Formula & Space group & Case & Functional & E$_{surf}$ with the bulk solid and H$_{2}$ molecules as reference states [J/m²] \\
\hline
cubic Ge (110) surface & Ia-3 & hydrogen-terminated film, 7.3 Å thick & PET-MAD-S 1.6 (machine-learned potential) & 0.452 \\